When the band of the N-C stretch of CH2 bonded to C and N (mixed with the N-C stretch of CH3 bonded to N; the higher in wavenumber of 2 such; one mode per cell) at the reacting site before the step N-Hf(NH2)(NEtMe)2* + NH3 → N-Hf(NH2)2(NEtMe)* + HNEtMe (earlier: Hf(NEtMe)4 binds at N-H and loses NEtMe as HNEtMe, then NH3 replaces the grafted group's NEtMe with NH2, releasing HNEtMe) on (0001)-oriented β-Si3N4 with 6.0 NH2 and 6.0 NH surface species per nm² (cell area 1.5 nm²) is calculated with rev-vdW-DF2 (remark: not checked against measurements), the infrared intensity per cell for polarization perpendicular to the surface is 9.8 km/mol.
We ran rev-vdW-DF2 on the band of the symmetric C-H stretch of CH3 bonded to N (mixed with the C-H stretch of CH3 bonded to N; 6 modes per cell) at the reacting site after the step Hf-O-H* + Hf(NMe2)4 → Hf-O-Hf(NMe2)3* + HNMe2 (earlier: HfCl4 binds at O-H and loses Cl as HCl, then H2O replaces the grafted group's Cl with OH, releasing HCl (three times)) on SiO2(101) (α-cristobalite, 4.9 single silanols/nm²) (cell area 1.6 nm²) (remark: not checked against measurements; the product may have lower forms) and found that its infrared intensity per cell for polarization perpendicular to the surface is 180 km/mol.
When the band of the bend of OH bonded to Ga and In (the higher in wavenumber of 2 such; one mode per cell) at the reacting site after the step O-ZrCl3* + H2O → O-ZrCl2(OH)* + HCl (earlier: ZrCl4 binds at O-H and loses Cl as HCl) on amorphous InGaZnO4 surface carrying 6.9 × 10¹⁴ OH/cm² (cell area 1.2 nm²) is calculated with PBEsol (remark: not checked against measurements; one small patch, and a learned potential made the glass; other bonds also changed, which the equation doesn't show; the product may have lower forms; rough, from few k-points), the total in-plane IR intensity per cell (both components added) is 93 km/mol.
We ran r2SCAN+rVV10 on the band of the antisymmetric Mo-Cl stretch of Cl bonded to Mo (mixed with the motion of the slab's own bonds; 2 modes per cell) at the reacting site after the step Si-H* + MoOCl4 → Si-MoOCl3* + HCl on Si(100)-(2×1), with one H on each dimer atom (1.2 nm² cell) (remark: not checked against measurements; the product may have lower forms; less sure, as it couples to atoms that were held) and found that its infrared intensity per cell for polarization perpendicular to the surface is 2.9 km/mol.